Calculations on the reaction Se-Se + H2S → Se-SH + H-Se of one molecule with one Se-Se bond in glassy GeSe2 (at one 2.35 Å bond picked as typical, with the attacked Se bonded to 1 Se and 1 Ge, and the leaving Se to 1 Se and 1 Ge at an angle of 94° to the bond, in the product) with r²SCAN+rVV10 (remark: a learned potential made the glass) yield a Bader charge of the attacked Se of -0.09 e, a Bader charge of the leaving Se of -0.14 e, a Bader charge of the molecule's S of -0.10 e and a Bader charge of the transferred H of -0.03 e.